First-principles data

Compound & Space group & System & Functional & Result \\
\hline
monoclinic Pb$_3$ZnSeTe$_3$ & Cm & keeping the Cd$_3$ZnSeTe$_3$ lattice & HSE & theoretical band gap 0.65 eV \\
orthorhombic Ta$_2$Au & Fmmm & keeping the Ta$_2$Pd lattice & vdW-DF3-opt1 & average DOS within approximately ±0.2 eV of the Fermi level 0.628 states/eV per atom; ⟨v$_F$⟩ 5.101 10⁵ m/s \\